In5PAs2Sb2 (I-4m2), (100) surface, 8.8 Å film; DFT-LDA; E_vac − E_VBM 4.73 eV
RbSr₂TaO₅(100) (Immm), film 8.0 angstroms in thickness; optB86b-vdW; E_vac − E_VBM 3.73 eV
LiTbSe₂(112̄0) (R3̄m), film 6.0 angstroms in thickness; r2SCAN meta-GGA; E_vac − E_VBM 4.52 eV
CdZn₂SSe₂(100) (I4̄m2), film 10.0 angstroms in thickness; HSE06 hybrid DFT; E_vac − E_VBM 6.22 eV
antimony trisulfide (Sb₂S₃) (P2₁/c), ultrathin sheet, 2L; rVV10; E_vac − E_VBM 5.74 eV
CuSnSbSe₃(110) (P2₁/m), film 10.7 angstroms in thickness; HISS; E_vac − E_VBM 5.35 eV
Y2Ge3N4O3, (100) film, about 8 Å thick (on the ordered crystal's own axes); r2SCAN meta-GGA; E_vac − E_VBM 4.76 eV
HfSSe, neutral antisite Se on the Hf sublattice (Se_Hf) (next to 2 S and 4 Se) in a sheet, 36-atom simulation cell; EV93; E_vac − E_VBM 5.77 eV
Ag₂SnSe₃, (010)-cut slab, film thickness ~13 Å, {110}-oriented with respect to the parent cubic axes; HSE06 hybrid DFT; E_vac − E_VBM 5.37 eV
CaAgF₃(112̄0) (R3c), film 11.9 angstroms in thickness; HSE06 hybrid DFT; E_vac − E_VBM 7.13 eV
α-TiCl3 (R-3), sheet, 2 layers; r²SCAN+D3(BJ); E_vac − E_VBM 5.62 eV
Sb₂AsS₂ (C2/m), ultrathin sheet, 2L; r²SCAN+D3(BJ); E_vac − E_VBM 4.59 eV
Li₂BaCaP₂(112̄0) (P3̄m1), film 4.4 angstroms in thickness; DFT (PBEsol); E_vac − E_VBM 2.99 eV
AcFBrI, ultrathin sheet; HSE06 hybrid DFT (remark: doubtful); E_vac − E_VBM 7.38 eV
Zn₂SiF₈(001) (C2/m), film 8.5 angstroms in thickness; r2SCAN meta-GGA; E_vac − E_VBM 8.80 eV
Rb₂AgAuH₆(100) (I4/mmm), film 5.8 angstroms in thickness; HSE06 hybrid DFT; E_vac − E_VBM 5.42 eV